According to PBEsol, RbCd4P2Sb in R-3m (fixed RbCd4P2As cell) has a density of states within about 0.2 eV of the Fermi energy of 0.067 states/eV per atom.

At the PBEsol level, infinite-layer SrCuO2 shows a density of states within about 0.2 eV of the Fermi energy of 0.176 states/eV per atom and a mean Fermi velocity ⟨vF⟩ of 6.816 10⁵ m/s.

At the N12 level, Ni3AuSn2 in P6/mmm (fixed Ni3InSn2 cell) shows a density of states within about 0.2 eV of the Fermi energy of 0.563 states/eV per atom and a largest single-site spin moment (m_max) of 0.000 μB.

At the r2SCAN level, TaHfInC in P-6m2 shows a density of states within about 0.2 eV of the Fermi energy of 0.301 states/eV per atom.